{"compound": "a-InGaZnO4 at a low density of 4.75 g/cm³", "system": "O atom (bonded to 2 In and 1 Ga; 3.85 Å from the defect) at an O vacancy (charge +2; the missing O was bonded to 2 In and 1 Zn; nearest metals In at 2.5 Å, Zn at 2.6 Å, In at 2.7 Å, Ga at 3.3 Å and Ga at 3.6 Å)", "method": "HSE06 on r2SCAN geometries", "remark": "such values missed their lab check; a learned potential made the glass; the structure isn't a minimum in HSE06; includes a lasting rearrangement of the glass", "¹⁷O C_Q [MHz]": 4.25}